{"formula": "reaction H₂* + Cl* → HCl* + H* on Rh(111) precovered with 4.0 Cl per nm²", "case": "lateral cell area: 1.01 nm²", "xc": "RPBE//rev-vdW-DF2", "remark": "an adsorbed state may be short-lived; a stray imaginary mode, so a lower structure may lie near; DFT didn't follow the whole path; the top lies below the separated reactants or products", "reverse activation barrier from the separately adsorbed products [eV]": -0.32}
{"formula": "decomposition of HCOOH* to CHOH* + O* on the (0001) surface of ruthenium precovered with ethylbenzene at 1.3 molecules per square nanometer", "case": "1.59 nm² cell, PhEt: ethylbenzene", "xc": "optB88-vdW//rev-vdW-DF2", "remark": "the same calculation in rev-vdW-DF2 missed its lab check on clean surfaces' barriers; an adsorbed state may be short-lived", "reverse activation barrier from the separately adsorbed products [eV]": 1.03}
{"formula": "reaction cyclo[C(CCH)CHCHCHCHCH]* → cyclo[C(CCH)CCHCHCHCH]* + H* on Mo(110) precovered with 10.7 O per nm²", "case": "lateral cell area: 1.12 nm²", "xc": "RPBE//rev-vdW-DF2", "remark": "the layer rearranges into a higher form than its reference, and a lower one may exist; the layer rearranges into a lower form than its reference; the layer has a lower arrangement that the search missed", "reverse activation barrier from the separately adsorbed products [eV]": 0.96}
{"formula": "formation of SiH₃* and H* from SiH₄* on the Co/Si-terminated CoSi(100) slab with Co preadsorbed at an areal density of 20.5 nm⁻²", "case": "lateral cell area: 1.17 nm²", "xc": "r2SCAN+rVV10//rev-vdW-DF2", "remark": "the same calculation in rev-vdW-DF2 missed its lab check on clean surfaces' barriers; the energy of spin polarization is rev-vdW-DF2's; an adsorbed state may be short-lived; the barrier may be too low, as DFT didn't follow the whole path; the slab's lower magnetic state isn't used", "reverse activation barrier from the separately adsorbed products [eV]": 1.30}
{"formula": "elementary step Al(CH₃)₃* → Al(CH₃)₂* + CH₃* over the Al/Sc termination of Al₃Sc(111) after deposition of 16.4 Al atoms per nm²", "case": "lateral cell area: 1.16 nm²", "xc": "r2SCAN+rVV10//rev-vdW-DF2", "remark": "the same calculation in rev-vdW-DF2 missed its lab check on clean surfaces' barriers; the surface itself rearranges; the layer rearranges into a lower form than its reference; an adsorbed state may be short-lived; only an estimate, as no saddle converged", "reverse activation barrier from the separately adsorbed products [eV]": 0.11}
{"formula": "dissociation of SiH₄* into SiH₃* and H* on the Si-terminated C54 TiSi₂(111) surface precovered with 10.3 Cl atoms/nm²", "case": "lateral cell area: 1.36 nm²", "xc": "r2SCAN+rVV10//rev-vdW-DF2", "remark": "the same calculation in rev-vdW-DF2 missed its lab check on clean surfaces' barriers; the surface itself rearranges; the layer rearranges into a lower form than its reference; an adsorbed state may be short-lived; the layer has a lower arrangement that the search missed; counts from the reactant's rearranged layer; the top may be too high, as its layer is in a higher form than the reactant's; may include a further rebuilding of the surface", "reverse activation barrier from the separately adsorbed products [eV]": 0.83}
{"formula": "the reaction AlH(CH3)2* → Al(CH3)2* + H* on Al-terminated θ-CuAl2(001) precovered with 2.2 acac per nm²", "case": "1.83 nm² cell, acac: acetylacetonate", "xc": "r2SCAN+rVV10//rev-vdW-DF2", "remark": "the same calculation in rev-vdW-DF2 missed its lab check on clean surfaces' barriers; the surface itself rearranges; the layer has a lower arrangement that the search missed; counts from the reactant's rearranged layer", "reverse activation barrier from the separately adsorbed products [eV]": 0.46}
{"formula": "reaction CO* → C* + O* on Al/Ni-terminated NiAl(110) precovered with 8.5 CO per nm²", "case": "lateral cell area: 0.94 nm²", "xc": "r2SCAN+rVV10//rev-vdW-DF2", "remark": "the same calculation in rev-vdW-DF2 missed its lab check on clean surfaces' barriers; the surface itself rearranges; the barrier may be too high, as the path starts above the reactants' lowest state; the saddle has no imaginary mode on a rigid slab; the saddle is mainly another motion than the bond's breaking", "reverse activation barrier from the separately adsorbed products [eV]": 1.97}